the breakup of free MoF$_{5}$(NCO)⁺ into the NCO⁺ fragment ion and its neutral partner MoF$_{5}$ was studied in ωB97M-V//ωB97X-D3(BJ) (remark: not checked against measurements; far from the other functionals), where its 0 K dissociation energy equals 2.73 eV.

Within r2SCAN+rVV10//rev-vdW-DF2, SiHCl$_{3}$(a) → SiCl$_{3}$(a) + H(a) on Si-terminated CoSi$_{2}$(111) predosed to a coverage of 9.0 Cl atoms/nm² (simulation cell of 1.12 nm² in the surface plane) (remark: the same calculation in rev-vdW-DF2 missed its lab check on clean surfaces' barriers; the surface itself rearranges; the barrier may be too high, as the path starts above the reactants' lowest state; the layer rearranges into a higher form than its reference, and a lower one may exist; may include a further rebuilding of the surface) is found to have an E$_{a}$ from the adsorbed reactant of 2.89 eV.

gaseous Mg(NH2)(NEtMe)⁺ (doublet, cation of: amido(ethylmethylamido)magnesium) was studied in ωB97X-D3(BJ), where its ZPVE equals 3.627 eV.

a coherently strained Zn film on bare TaC(100) was studied in PBEsol (remark: the same calculation in r2SCAN+rVV10 missed its lab check on wetting), where its incremental formation energy per atom of layer 1 vs. unstrained bulk metal (negative values indicate wetting) equals 0.43 eV, its layer 2 addition energy per atom, relative to the equilibrium bulk metal equals -0.14 eV, its layer 3 addition energy per atom, relative to the equilibrium bulk metal equals 0.07 eV, its change in surface energy on adding the first monolayer, relative to the bulk metal equals 0.70 J/m2 and its −E$_{ads}$ per atom for the first monolayer, relative to free atoms (positive = bound) equals 1.15 eV.

Within RPBE, W (Im-3m) (in tension along [221], other stresses relaxed) (remark: not checked against measurements) is found to have a critical engineering strain ε$_{c}$ at peak tensile stress of 26.4 %.

fluorine substituting for oxygen in amorphous In$_{2}$O$_{3}$ (O site with In nearest neighbors at 2.12, 2.15, 2.17 and 2.47 Å before doping, E$_{C}$ − E$_{F}$ = 0, energies referred to ½F$_{2}$ and ½O$_{2}$) was studied in DD-PBE0 (remark: a learned potential made the glass; not checked against measurements; one site in one model), where its energy of formation for charge state +1 equals -1.33 eV.

Within rev-vdW-DF2 with spin-orbit coupling, AbA-BcB-AbA-BaB-AcA-stacked 5-layer MoS$_{2}$ (atomic planes listed from the bottom, A/B/C for anions and a/b/c for cations) (remark: not checked against measurements) is found to have a vacuum-aligned VBM at Γ (upper-side vacuum) of -5.569 eV, a fraction of the VBM state localized on layer 1 from the bottom of 9 %, a fraction of the VBM state localized on layer 2 from the bottom of 37 %, a fraction of the VBM state localized on layer 3 from the bottom of 33 %, a fraction of the VBM state localized on layer 4 from the bottom of 16 % and a fraction of the VBM state localized on layer 5 from the bottom of 4 %.

Within PBEsol, the superlattice intrinsic stacking fault on (1 1 1) with displacement vector 1/3[-1 -1 2] in L12 Al3Lu (remark: not checked against measurements) is found to have a stacking fault energy of 0.171 J/m².

Within r2SCAN+rVV10, the band of the O-H stretch of weakly hydrogen-bonded OH bonded to Si (the lower in wavenumber of 2 such; one mode per cell) at the reacting site before the step O-H* + O-MoCl4* → (O)2MoCl3* + HCl (earlier: MoCl5 binds at O-H and loses Cl as HCl) on amorphous SiO2 with 4.1 OH per nm² (1.5 nm² cell) (remark: not checked against measurements; one small patch, and a learned potential made the glass) is found to have an infrared band strength per cell for out-of-plane polarisation of 120 km/mol.

one Co atom on free-standing nanoporous graphene with a H-terminated one-ring pore (6 C atoms removed, 6 rim atoms each bonded to one H) was studied in rev-vdW-DF2 on r2SCAN+rVV10 geometries (remark: the same calculation in r2SCAN+rVV10 missed its lab check), where its adsorption energy at the most stable site, relative to the isolated atom (positive = bound) equals 1.17 eV, its energy of the transition state for crossing the sheet, with the free atom as zero equals -0.55 eV, its energy change from an adatom on the pristine sheet to the most stable site equals -0.39 eV and its energy at the through-sheet saddle point with respect to an adatom on the defect-free sheet equals 0.23 eV.

Within harmonic transition-state theory on r2SCAN+rVV10//rev-vdW-DF2, the reaction Ru(Me-amd)2(CO)* → Ru(Me-amd)(CO)* + Me-amd* on Ru(10-11) (Me-amd: N,N'-dimethylacetamidinate) (remark: the same calculation in rev-vdW-DF2 missed its lab check on barriers; close to its periodic image, so may depend on the cell's size) is found to have a log10(k$_{rev}$/s⁻¹) at 300 °C, per site at unit coverages of 2.5.

Within ωB97M-V/C-PCM//B3LYP-D4, Si–O bond scission in aqueous Si(OH)$_{3}$-OSiH$_{3}$, a molecular model of SiO$_{2}$, by H2O with the aid of H$_{3}$PO$_{4}$ (3 additional explicit waters, etchant concentration 1 mol/L, associative mechanism, alternative to the lowest-energy path located) (remark: this method missed its lab check) is found to have a free energy of activation ΔG$_{act}$ (25 °C, max. rise from reactants or any prior minimum) of 87.1 kJ mol⁻¹.

gaseous GeH2Cl⁺ (singlet, cation of: chlorogermyl radical) was studied in ωB97X-D3(BJ), where its germanium–hydrogen distance (centre to ligand) equals 1.516 angstrom, its d(Ge–Cl) equals 2.040 angstrom, its Cl–Ge–H interatomic angle equals 117 deg and its ∠H–Ge–H equals 127 deg.

Substitutional W in diamond-cubic Ge (#227) (neutral charge state, spin moment 2 μ$_{B}$, defect density 1×10²⁰ cm⁻³) was studied in PBEsol (partly with r2SCAN force constants) + T-matrix and Boltzmann transport (remark: the same calculation in r2SCAN missed its lab check; leaves out scattering by the defect's spin or reorientation; from a small supercell, whose images affect the defect strongly; the host's gap nearly or wholly closes in this functional), where its decrease in the lattice contribution to the thermal conductivity at room temperature equals 42 % and its defect-induced thermal resistivity at room temperature equals 15 m K/kW.

Within HSE06, C on N's site in BN (F-43m) (remark: the host's gap may be too narrow; not checked against measurements) is found to have a (0/1-) defect level above the top of the valence band of 1.06 eV and a (0/1-) defect level below the bottom of the conduction band of 4.73 eV.

SiH$_{2}$Br$_{2}$ adsorbate on Mo$_{3}$Si(110), Si-terminated was studied in RPBE//rev-vdW-DF2 (remark: the same calculation in rev-vdW-DF2 missed its lab check on binding energies; some starts fell apart, so it may be short-lived), where its harmonic Gibbs free energy of adsorption at 10 Pa and 200 °C equals 0.47 eV, its harmonic Gibbs free energy of adsorption at 10 Pa and 300 °C equals 0.73 eV and its harmonic Gibbs free energy of adsorption at 10 Pa and 400 °C equals 1.00 eV.